Computed values

Crystal & Case & Functional & Remark & ε_∞ along a & b-axis optical permittivity & ε_∞ along c \\
\hline
rutile-type TiO2 & (101) film at +3% biaxial strain, space group P1, the ideal rutile cell's axes & DFT (PBEsol) & the same calculation in PBEsol on the r2SCAN+rVV10 structure missed its lab check & 6.53 & 6.59 & 8.44 \\
rutile TiO2 with 2 Al for Ti and 1 O vacancy in 8 formula units & lowest arrangement found, (001) film at +2% biaxial strain, space group Cm, the ideal rutile cell's axes a ≤ b & PBEsol on r²SCAN+rVV10 geometries & this method missed its lab check & 5.38 & 5.38 & 6.45 \\
anatase polymorph of TiO2 with 1 Mg and 2 Ta incorporated substitutionally at Ti sites for every 16 formula units & most stable configuration found, cell and ions fully relaxed, P-4m2 symmetry, ideal anatase axes (a ≤ b) & DFT (PBEsol) & the same calculation in PBEsol on the r2SCAN+rVV10 structure missed its lab check & 6.38 & 6.38 & 5.78 \\
(110) SrTiO3/SrHfO3 perovskite SL & repeat unit of 1 then 1 cation layers, unstressed, symmetry P21, pseudocubic cell with b ≥ a & DFT-LDA & the same calculation in PBEsol on the r2SCAN+rVV10 structure missed its lab check & 5.10 & 5.13 & 4.84 \\
LaLuO3 perovskite & (001) film, 0% biaxial epitaxial strain, Pnma, a_pc ≤ b_pc & DFT-LDA & the same calculation in PBEsol on the r2SCAN+rVV10 structure missed its lab check & 4.73 & 4.52 & 4.74 \\
MgO in the rock-salt structure with Be occupying 2 of the 16 Mg sites in the cell & one quasi-random cell, (001) film clamped to the lattice of TiN, space group P1, pseudocubic axes a ≤ b & DFT-LDA & the same calculation in PBEsol on the r2SCAN+rVV10 structure missed its lab check & 3.15 & 3.17 & 3.13 \\
YAlO3 perovskite & Pnma (No. 62), unstressed, pseudo-cubic axes ordered a ≤ b ≤ c & PBEsol on r²SCAN+rVV10 geometries & this method missed its lab check & 4.11 & 4.22 & 4.22 \\
layered Ruddlesden-Popper perovskite Ba2ZrO4 & fully relaxed, space group P42/ncm, axes of the ideal Ruddlesden-Popper cell with a ≤ b & DFT (PBEsol) & the same calculation in PBEsol on the r2SCAN+rVV10 structure missed its lab check; functionals give different space groups & 4.52 & 4.52 & 4.65 \\
(111) SrTiO3/CaTiO3 perovskite SL & 1 and 1 cation planes in turn, stress-free, space group Pmn21, pseudocubic axes a ≤ b ≤ c & DFT (PBEsol) & the same calculation in PBEsol on the r2SCAN+rVV10 structure missed its lab check & 6.28 & 6.19 & 6.19 \\
Ca-substituted Ruddlesden-Popper Sr3Ti2O7 (1 Ca on Sr sites per 2 f.u.) & stress-free, space group P1, the ideal Ruddlesden-Popper cell's axes a ≤ b & PBEsol on r²SCAN+rVV10 geometries & this method missed its lab check & 5.53 & 5.53 & 5.27 \\
silicon-alloyed rutile TiO2 containing 1 Si in place of Ti per 8 formula units & (101)-oriented film fully strained on IrO2, P-1 symmetry, axes of the ideal rutile cell & PBEsol on r²SCAN+rVV10 geometries & this method missed its lab check & 6.82 & 6.64 & 8.06 \\
rutile-structured TiO2 with 2 aluminum substituted for titanium and 1 missing oxygen atom per 8 formula units & (101) epilayer commensurately strained on RuO2, most stable atomic arrangement identified, sp. gr. P1, crystallographic axes of ideal rutile & PBEsol on r²SCAN+rVV10 geometries & this method missed its lab check & 5.67 & 5.56 & 6.53 \\
(La, Al) co-substituted perovskite SrTiO3 (1 La on Sr sites and 1 Al on Ti sites per 4 formula units) & lowest arrangement found, (111) film clamped to the lattice of SrRuO3, space group P1, pseudocubic axes a ≤ b ≤ c & DFT (PBEsol) & the same calculation in PBEsol on the r2SCAN+rVV10 structure missed its lab check; for one orientation of the dopants & 5.64 & 5.73 & 5.72 \\
rutile TiO2 & (111) film strained 50% of the way to the lattice of RuO2, space group C2/m, the ideal rutile cell's axes a ≤ b & PBEsol on r²SCAN+rVV10 geometries & this method missed its lab check; its symmetry isn't settled & 7.38 & 7.38 & 8.74 \\
SrTiO3 perovskite & (111) layer biaxially strained by -3%, C2/m space group, pseudocubic axes a, b, c sorted from shortest to longest & PBEsol on r²SCAN+rVV10 geometries & this method missed its lab check & 6.25 & 6.35 & 6.35 \\
perovskite (SrTiO3)_4 containing 1 substitutional Zn at Sr positions & stress-free, space group Pm, pseudocubic axes a ≤ b ≤ c & PBEsol on r²SCAN+rVV10 geometries & this method missed its lab check & 6.18 & 5.94 & 5.35 \\
TiO2/GeO2 superlattice (rutile phase, (110) stacking) & 1 and 1 cation planes in turn, stress-free, space group Pmmm, the ideal rutile cell's axes a ≤ b & DFT-LDA & the same calculation in PBEsol on the r2SCAN+rVV10 structure missed its lab check & 5.67 & 5.67 & 6.74 \\
Ruddlesden-Popper Sr4Ti3O10 with 1 La for Sr and 1 Al for Ti in 2 formula units & lowest arrangement found, stress-free, space group C2, the ideal Ruddlesden-Popper cell's axes a ≤ b & DFT (PBEsol) & the same calculation in PBEsol on the r2SCAN+rVV10 structure missed its lab check; its symmetry isn't settled & 5.50 & 5.42 & 5.25 \\
perovskite SrTiO3 with 3 Ba for Sr in 4 formula units & lowest arrangement found, (001) film clamped to the lattice of SrRuO3, space group P4mm, pseudocubic axes a ≤ b & DFT-LDA & the same calculation in PBEsol on the r2SCAN+rVV10 structure missed its lab check; for one orientation of the dopants & 6.45 & 6.45 & 5.80 \\
rutile-type TiO2 & (001) thin film strained to match IrO2 in plane, space group P42/mnm, a ≤ b in the ideal rutile setting & DFT-LDA & the same calculation in PBEsol on the r2SCAN+rVV10 structure missed its lab check & 7.68 & 7.68 & 8.70 \\
perovskite CaTiO3 with 1 Al for Ti and 1 Nb for Ti in 8 formula units & lowest arrangement found, stress-free, space group P-1, pseudocubic axes a ≤ b ≤ c & DFT-LDA & the same calculation in PBEsol on the r2SCAN+rVV10 structure missed its lab check & 5.89 & 5.89 & 5.88 \\
LaAlO3 perovskite & (111) film at 0% biaxial strain, space group Imma, pseudocubic axes a ≤ b ≤ c & DFT-LDA & the same calculation in PBEsol on the r2SCAN+rVV10 structure missed its lab check & 4.72 & 4.77 & 4.78 \\
a (110) superlattice of perovskite SrTiO3 and CaZrO3 & 1 and 1 cation planes in turn, stress-free, space group Ccc2, pseudocubic axes a ≤ b & DFT (PBEsol) & the same calculation in PBEsol on the r2SCAN+rVV10 structure missed its lab check & 5.10 & 5.10 & 4.82 \\
layered Ruddlesden-Popper perovskite Ca3Ti2O7 & unstressed polar Cmc2₁ phase, ideal Ruddlesden-Popper axes with a ≤ b & DFT-LDA & the same calculation in PBEsol on the r2SCAN+rVV10 structure missed its lab check & 5.53 & 5.53 & 5.27 \\
rutile TiO2 with 1 Nd for Ti and 1 interstitial H in 8 formula units & lowest arrangement found, stress-free, space group P1, the ideal rutile cell's axes a ≤ b & PBEsol on r²SCAN+rVV10 geometries & this method missed its lab check; the rutile cell is partly reconstructed & 5.93 & 5.89 & 6.72 \\
Y/Cl co-substituted anatase TiO2 with 1 Y on the Ti sublattice and 1 Cl on the O sublattice per 16 f.u. & most favorable arrangement found, cell and ions relaxed, space group Pm, axes referred to ideal anatase, a ≤ b & PBEsol on r²SCAN+rVV10 geometries & this method missed its lab check & 6.46 & 6.42 & 6.05 \\
anatase TiO2 with 1 Al for Ti and 1 Sb for Ti in 16 formula units & lowest arrangement found, stress-free, space group Pmm2, the ideal anatase cell's axes a ≤ b & PBEsol on r²SCAN+rVV10 geometries & this method missed its lab check & 6.38 & 6.34 & 5.89 \\
rutile TiO2 with 1 Be substituting for Ti and 1 Be interstitial per 8 formula units & lowest-energy configuration found, relaxed to zero stress, space group P1, parent rutile axes with a ≤ b & DFT-LDA & the same calculation in PBEsol on the r2SCAN+rVV10 structure missed its lab check; the rutile cell is partly reconstructed & 6.51 & 6.48 & 7.25 \\
(Y, F) co-substituted perovskite SrTiO3 (1 Y on Ti sites and 1 F on O sites per 4 formula units) & lowest-energy config. found, stress = 0, SG P1, pseudocubic a ≤ b ≤ c & DFT-LDA & the same calculation in PBEsol on the r2SCAN+rVV10 structure missed its lab check & 5.25 & 4.80 & 5.00 \\
perovskite SrTiO3 with 2 Y substituting for Ti and 1 O vacancy per 8 formula units & lowest-energy config. found, stress = 0, SG P1, pseudocubic a ≤ b ≤ c & PBEsol on r²SCAN+rVV10 geometries & this method missed its lab check & 4.89 & 5.00 & 4.75 \\
a (100) superlattice of rutile TiO2 and SiO2 & 5 and 1 cation planes in turn, stress-free, space group P2/m, the ideal rutile cell's axes & DFT-LDA & the same calculation in PBEsol on the r2SCAN+rVV10 structure missed its lab check & 6.52 & 6.56 & 8.14 \\
rutile TiO2 with 1 V for Ti and 1 N for O in 8 formula units & lowest arrangement found, stress-free, space group Cm, the ideal rutile cell's axes a ≤ b & PBEsol on r²SCAN+rVV10 geometries & this method missed its lab check & 7.55 & 7.55 & 8.99 \\